DFT results

[DD-PBE0 on HSE06 geometries] wurtzite AlN in P6₃mc, hexagonal, defect pair of a C atom occupying a N lattice site and a Zn atom occupying an Al lattice site, charge -1, spin 1/2, about C3v symmetry, nucleus: Al with 4 N at 1.85 to 1.90 Å, 3.74 Å from the atom with the most spin, mean of 6 alike: e²qQ/h of ²⁷Al = -3.96 MHz, local spin population from Voronoi analysis = -0.001 electrons
[r2SCAN on HSE06 geometries] theta-Al2O3 in C2/m, Si on Al's site, charge 0, spin 1/2, on the Al site with 4 O at a mean 1.77 Å, about C1 symmetry, nucleus: Al with 6 O at 1.86 to 2.00 Å, 3.29 Å from the atom with the most spin (remark: this charge is never the stable one): e²qQ/h of ²⁷Al = 2.44 MHz, local spin population from Voronoi analysis = 0.011 electrons